First-principles data

When a Zn atom (bonded to 5 O; 3.13 Å from the defect) at interstitial H (charge -1; as H on metal; nearest metals Zn at 1.8 Å, Zn at 2.0 Å, Ga at 2.0 Å, Ga at 2.8 Å and Zn at 3.1 Å) in non-crystalline InGaZnO4 formed by cooling at 3 kelvin per picosecond is calculated with HSE06 on r2SCAN geometries (remark: such values missed their lab check; a learned potential made the glass; usually not the lowest form at this charge), the electric quadrupole interaction constant C_Q(⁶⁷Zn) is -27.3 MHz.